First-principles data

We ran DFT (r2SCAN) on O₃ScY(11-20) surface in P6₃cm, no. 185 (Sc₃O₆ termination above Y₆O₆) and found that its unoccupied surface-state position below the conduction band edge is 0.21 eV and its isotropic part of the surface stress tensor (positive for tension) is 1.6 N/m.
When the (0001) surface of rhombohedral Cr2Se3 in R-3 (ending in Cr over 3 Se) is calculated with DFT (r2SCAN), the work function φ is 3.72 eV.
When half-Heusler AlLiSi(110) surface (AlLiSi termination above AlLiSi) is calculated with DFT (r2SCAN), the surface formation energy is 0.93 J m-2.
We ran r2SCAN with HSE06 band edges on nitrogen on the sulfur site (N_S) in stannite-type CuInS₄Zn₂ (at the allowed chemical potentials that minimize its formation energy) (remark: further charges may be stable) and found that its formation energy (E_F = E_g/2) is 2.41 eV.
When O₃SrTe(100) surface in P2₁/c, no. 14 (O termination above Te, from the bulk band edges) is calculated with DFT (r2SCAN), the ionization energy is 5.66 eV.
When CsS₂Sm(10-14) surface in R-3m, no. 166 (S termination above CsSm, from the bulk band edges) is calculated with r2SCAN+rVV10 (remark: 4f levels left out), the ionization energy is 4.73 eV.
When a calcium monovacancy (V_Ca) in B₂Ca₂O₇Si in P-42₁m, no. 113 is calculated with r2SCAN with HSE06 band edges, the (2-/1-) thermodynamic transition level above the valence band edge is 2.88 eV and the (2-/1-) thermodynamic transition level below the conduction band edge is 4.85 eV.
When ordered SrTe₀.₇₅S₀.₂₅(10-1) surface in P2/c, no. 13 (Sr termination above Sr₂Te₃S) is calculated with r2SCAN+rVV10, the outward displacement of the outermost Sr atoms relative to the slab centre is -0.19 angstrom.
We ran r2SCAN with HSE06 band edges on aluminum on the tin site (Al_Sn) in O₅Sn₂Zn in Cmcm, no. 63 and found that its number of unpaired spins in charge state +1 is 0.00, its number of unpaired spins in charge state 0 is 1 and its number of unpaired spins in charge state -1 is 0.00.
When an oxygen monovacancy (V_O) in ordered Mg₀.₇₅Zn₀.₂₅O in Pm-3m, no. 221 (Wyck. 3d, x/a = 0.5, y/b = 0, z/c = 0) is calculated with DD-RSH-CAM (remark: further charges may be stable), the (1+/2+) thermodynamic transition level above the valence band edge is 3.17 eV, the (1+/2+) thermodynamic transition level below the conduction band edge is 3.00 eV, the (0/1+) thermodynamic transition level above the valence band edge is 3.85 eV and the (0/1+) thermodynamic transition level below the conduction band edge is 2.32 eV.
When the nitrogen–sodium complex (N_O–Na_Zn) in zincite (OZn) is calculated with hybrid DFT (HSE06) (remark: N_O–Na_Zn(+4) may not be converged), the magnetic moment (q = +4) is 0 μB.
When the sulfur–sulfur complex (S_O–S_O) in m-HfO₂ is calculated with DFT (r2SCAN) (remark: S_O–S_O(+6) may not be converged; the host may rearrange around S_O–S_O(+6); a level of S_O–S_O may be missing), the E_b for S_O•• + S_O•••• ⇌ (S_O–S_O)•••••• (positive = bound) is -0.01 eV.
When C7H7ClCuN in P21/c is calculated with r2SCAN+rVV10, the layer thickness between outermost atomic planes is 5.66 angstrom, the interlayer spacing in the crystal is 4.95 angstrom and the closest interlayer contact distance is 2.60 angstrom.
When the (101) surface of Ti2CrPt in P4/mmm (ending in half a plane of Cr over Ti) is calculated with DFT (r2SCAN), the isotropic part of the surface stress tensor (positive for tension) is 1.5 N/m.
When the (111) surface of cubic CsGeBr3 in Pm-3m (ending in half a plane of Ge over CsBr3) is calculated with r2SCAN+rVV10, the isotropic part of the surface stress tensor (positive for tension) is -0.2 N/m.
When a strontium monovacancy (V_Sr) in F₂O₃Sr₂Ti in P4/nmm, no. 129 (Wyckoff position 2c at (0.25, 0.25, 0.4), growth conditions giving the defect its lowest formation energy) is calculated with r2SCAN with HSE06 band edges (remark: further charges may be stable), the formation energy (E_F = E_g/2) is -0.21 eV.
We ran r2SCAN with HSE06 band edges on interstitial S in TbHo3S6 in P21/m (in the growth that favours it most) (remark: further charges may be stable) and found that its formation energy (E_F = E_g/2) is 1.28 eV.
We ran r2SCAN with HSE06 band edges on antisite germanium on the phosphorus sublattice (Ge_P) in chalcopyrite BeGeP₂ (at the allowed chemical potentials that minimize its formation energy) and found that its formation energy (E_F = E_g/2) is 1.13 eV.
When an oxygen monovacancy (V_O) in AgNa₃O₂ in Ibam, no. 72 is calculated with r2SCAN with HSE06 band edges (remark: further charges may be stable), the number of unpaired spins in charge state +1 is 1 and the number of unpaired spins in charge state 0 is 0.00.
When a neutral hafnium monovacancy (V_Hf) in Al₃Hf₄ in P6/mmm, no. 191 (2e (0, 0, 0.24), Hf-rich environment) is calculated with DFT (r2SCAN), the formation energy is 2.83 eV.
When a bismuth monovacancy (V_Bi) in Ba₂BiInSe₅ in Cmc2₁, no. 36 (at the allowed chemical potentials that minimize its formation energy) is calculated with r2SCAN+rVV10 with HSE06 band edges (remark: further charges may be stable), the defect formation energy ΔH_D,q (q = +3, E_F = E_V) is 0.66 eV, the defect formation energy ΔH_D,q (q = +1, E_F = E_V) is 0.88 eV, the defect formation energy ΔH_D,q (q = -1, E_F = E_V) is 2.62 eV, the defect formation energy ΔH_D,q (q = -2, E_F = E_V) is 3.46 eV and the defect formation energy ΔH_D,q (q = -3, E_F = E_V) is 4.39 eV.
When GaLaPd(100) surface in Pnma, no. 62 (La termination above Ga) is calculated with DFT (r2SCAN), the surface formation energy is 1.11 J m-2.
When the (0001) surface of Ba3SrNb2O9 in P-3m1 (ending in half a plane of Sr over BaO3) is calculated with DFT (r2SCAN), the isotropic part of the surface stress tensor (positive for tension) is 0.2 N/m.
We ran r2SCAN+U on the (100) surface of Fe2TiO5 in C2/c (ending in O over Fe, O and TiO) and found that its surface formation energy is 1.32 J m-2.